ordered In₀.₅Ga₀.₅As, As PKA, CuAu-ordered zinc blende structure, bonded to 2 Ga and 2 In, 144-atom cell at 0 K, kicked along [1 -0.15 -0.7], 42° from pointing at a bonded neighbour, on a line that passes 1.1 Å from the As atom 4.2 Å ahead, one trajectory after a recoil of 15.7 eV by r2SCAN molecular dynamics -> PKA kinetic energy at t = 6.56 fs 14.89 eV, PKA kinetic energy at t = 8.38 fs 14.41 eV, PKA kinetic energy at t = 12.11 fs 13.17 eV, PKA kinetic energy at t = 18.08 fs 11.09 eV, PKA kinetic energy at t = 26.76 fs 9.82 eV, PKA kinetic energy at t = 40.39 fs 8.70 eV
Si₂N₂O (disilicon dinitride oxide), N PKA, sinoite structure, c < b < a, PKA bonded to 3 Si, 200-atom supercell, 0 K, recoil along [0.24 -0.08 -1], 35° from the direction to a bonded neighbor, impact parameter 1.0 Å with the Si atom 1.4 Å ahead, single trajectory, PKA energy 20.6 eV by r2SCAN molecular dynamics -> PKA kinetic energy at t = 26.07 fs 2.29 eV, PKA kinetic energy at t = 40.03 fs 1.15 eV, PKA kinetic energy at t = 60.18 fs 0.19 eV, PKA kinetic energy at t = 88.25 fs 0.41 eV, PKA kinetic energy at t = 130.13 fs 0.12 eV, PKA kinetic energy at t = 194.57 fs 0.14 eV
MoS2, recoiling S atom, 2H polytype, bonded to 3 Mo, 150-atom cell at 0 K, at r2SCAN+rVV10's lattice, kicked along [-0.11 -0.89 1 -0.55], 104° from pointing at a bonded neighbour, on a line that passes 1.1 Å from the S atom 4.7 Å ahead, one trajectory after a recoil of 14.3 eV by r2SCAN molecular dynamics -> PKA kinetic energy at t = 443.9 fs 0.65 eV
AlF₃ (aluminium fluoride), F PKA, α-AlF₃ structure, PKA bonded to 2 Al, 176-atom cell, T = 0 K, PKA direction [-0.74 -0.26 1 0.58], 97° off the closest bond direction, path passing 0.1 Å from the F atom 2.9 Å downstream, one run with E_PKA = 24.8 eV by r2SCAN molecular dynamics -> PKA kinetic energy at t = 2.84 fs 24.19 eV, PKA kinetic energy at t = 4.26 fs 23.35 eV, PKA kinetic energy at t = 6.41 fs 21.29 eV, PKA kinetic energy at t = 9.4 fs 16.07 eV, PKA kinetic energy at t = 13.64 fs 4.54 eV, PKA kinetic energy at t = 20.66 fs 0.09 eV
cubic GaSb (gallium antimonide) (space group F-43m), Sb PKA, primary knock-on atom with 4 bonds to Ga, given 15.7 eV of kinetic energy roughly 3° from [110], 33° from head-on with a bonded neighbor, aimed 0.2 Å wide of the Sb atom 4.3 Å ahead, one 144-atom simulation at 0 K by r2SCAN molecular dynamics -> PKA kinetic energy at t = 76.39 fs 2.42 eV, PKA kinetic energy at t = 117.43 fs 0.89 eV, PKA kinetic energy at t = 174.83 fs 0.02 eV, PKA kinetic energy at t = 257.33 fs 0.07 eV, PKA kinetic energy at t = 384.83 fs 1.06 eV, PKA kinetic energy at t = 579.79 fs 0.44 eV